RbCsAs2O4 (Pmc2_1); MACE-MPA-0+D3(BJ) (machine-learned potential); formation energy: -1.68 eV atom⁻¹
rock-salt CrN (Fm-3m); revPBE (remark: not the ground state; doubtful: it includes the strain energy of another functional's geometry); formation energy: -0.16 eV atom⁻¹ [observed: formation enthalpy -29.8 kcal/mol, or -0.646 eV/atom (298 K)]